[PBEsol] YSe in P63mc: heat of formation = -1.28 eV per atom
[PBEsol] BiSbO4 (bismuth antimonate) in Cmmm, orthorhombic: heat of formation = -1.36 eV per atom
[vdW-DF-cx] alpha-Ti3Au in Pm-3m: heat of formation = -0.27 eV per atom
[r2SCAN+rVV10] Sn2GeS6 in R-3: heat of formation = -0.49 eV per atom
[PBEsol] Co2NiPdSn4 in Amm2, orthorhombic: heat of formation = -0.02 eV per atom
[r²SCAN] Co3NiPt3Sn in Amm2, orthorhombic: heat of formation = -0.13 eV per atom
[PET-MAD-S 1.6 (machine-learned potential)] TiCu3Al8 in C222: heat of formation = -0.01 eV per atom
[PBEsol] CsRb3Pb2Sb4 in Amm2: heat of formation = -0.28 eV per atom
[r²SCAN] Ba5Bi2OTe in P4/mmm: heat of formation = -1.78 eV per atom
[r2SCAN-L] Se6Si5 in C2/m, monoclinic (remark: doubtful: it includes the strain energy of another functional's geometry): heat of formation = 0.04 eV per atom
[revTPSS] CoLa5Sn in P4/mmm, tetragonal: heat of formation = -0.26 eV per atom
[SCAN] KRbCd2Ir2Cl12 in C2 (remark: doubtful: it includes the strain energy of another functional's geometry): heat of formation = -1.24 eV per atom